First-principles data

formula & symmetry & theory & result \\
\hline
Al1 Co4 Fe3 & No. 229 & DFT-r2SCAN & mass per unit volume 7.81 g/cm³; energy above the convex hull of competing phases 14 meV per atom; E_coh per atom 4.86 eV/atom; DOS(EF) 0.20 per eV per atom \\
Li1 O8 Sb3 & No. 3 & DFT-HSE06 & calculated band-gap energy 3.36 eV \\
Nb2 O13 V4 & No. 8 & DFT-r2SCAN & maximum local magnetic moment 1.00 Bohr magnetons; magnetisation μ0M 0.20 T; abs((N_↑ − N_↓)/(N_↑ + N_↓)) at EF 100 %; min(E_non-FM) − EFM 0.0 meV per magnetic atom \\
Al1 In1 Te3 & No. 9 & HSEsol & calculated minimum direct band gap 1.85 eV; calculated Eg^SOC 1.52 eV; mass per unit volume 5.26 g/cm³; energy above the convex hull of competing phases -2 meV per atom \\
K4 Se4 Ti1 & No. 114 & DFT-PBE & mass per unit volume 2.76 g/cm³; E_coh per atom 3.37 eV/atom \\
NaAgGa2Te4 & I-4m2 & HSEsol & total magnetic moment per atom 0.00 μ_B/atom \\
MgPuO2(OH)4·2H2O & No. 79 & DFT-HSE06 & ΔEf -1.53 eV/atom \\
B4 Ni1 Yb1 & No. 55 & DFT-r2SCAN & calculated band-gap energy 0.00 eV \\